a-InGaZnO4, In atom (bonded to 5 O; to 6 O without the defect; 3.88 Å from the defect) at interstitial H (charge -1; as H on metal; nearest metals Zn at 1.7 Å, Ga at 1.7 Å, Ga at 3.1 Å, In at 3.4 Å and In at 3.4 Å); r²SCAN (remark: such values missed their lab check, which had only other elements; a learned potential made the glass; usually not the lowest form at this charge; includes a lasting rearrangement of the glass); indium-115 quadrupolar coupling C_Q -322 MHz; EFG asymmetry parameter η 0.78
amorphous mixed oxide of indium, gallium and zinc in the atomic proportions 5:1:3, In atom (bonded to 6 O at 2.12 to 2.41 Å), melt-quench model no. 3, without defects; LAK on r2SCAN geometries (remark: such values missed their lab check, which had only other elements; a learned potential made the glass); indium-115 quadrupolar coupling C_Q 153 MHz
amorphous In-Ga oxide (In:Ga = 3:1), In atom (neighbours O at 2.12, 2.15, 2.15, 2.27 and 2.38 Å; H at 1.80 Å; nearest metal In at 3.30 Å; 1.8 Å from the defect) at interstitial H (charge -1; as H on metal; nearest metals In at 1.8 Å, In at 1.9 Å, Ga at 2.8 Å, Ga at 3.2 Å and In at 3.5 Å); r²SCAN (remark: such values missed their lab check, which had only other elements; a learned potential made the glass; usually not the lowest form at this charge); indium-115 quadrupolar coupling C_Q -188 MHz; EFG asymmetry parameter η 0.85
amorphous mixed oxide of indium, gallium and zinc in the atomic proportions 4:2:3, In atom (bonded to 5 O; 3.73 Å from the defect) at interstitial H (charge -1; as a hydroxyl; nearest metals In at 2.6 Å, In at 2.7 Å, In at 2.8 Å, In at 2.8 Å and Zn at 3.1 Å); LAK on r2SCAN geometries (remark: such values missed their lab check, which had only other elements; a learned potential made the glass; it may ionize in a larger cell; metals trap two of the electrons, and in HSE06 such forms are almost never as stable as charge +1; includes a lasting rearrangement of the glass); indium-115 quadrupolar coupling C_Q -108 MHz